Calculations on a free-standing (001) slab of polar orthorhombic (Pca21) Hf₀.₅Zr₀.₅O₂ with 6 cation layers (polar axis c, Hf and Zr in alternate planes, at +1.5% biaxial strain, bare, faces named by its polarization as cut) with r2SCAN+rVV10 (remark: not checked against measurements) yield an E_bulk(parent crystal, same strain) − E_bulk(monoclinic P21/c, unstrained) of 61.0 meV per cation.

With PBEsol on r2SCAN+rVV10 geometries, we obtain for a free-standing (001) slab of polar orthorhombic (Pca21) ZrO₂ with 6 cation layers (polar axis c, at +1.5% biaxial strain, bare, faces named by its polarization as cut) (remark: not checked against measurements) an E_bulk(parent crystal, same strain) − E_bulk(monoclinic P21/c, unstrained) of 78.6 meV per cation.

Calculations on a free-standing (001) slab of polar orthorhombic (Pca21) HfO₂ with 6 cation layers (polar axis c, at -3% biaxial strain, bare, faces named by its polarization as cut) with one-shot HSE06 on r2SCAN+rVV10 orbitals and geometries (remark: not checked against measurements) yield an E_bulk(parent crystal, same strain) − E_bulk(monoclinic P21/c, unstrained) of 175.8 meV per cation.